DFT results

Formula  Symmetry  System  Theory  Result
KRhSe2  R-3m, No. 166  Ba_K defect, 25% Ba substitution  r2SCAN  calculated widest gap near the Fermi level 0.933 eV; calculated gap between filled and empty levels 0.000 eV
CGeSi3(11-20) surface  R-3m, No. 166  film thickness 5.4 Å  r2SCAN  work function 4.7 eV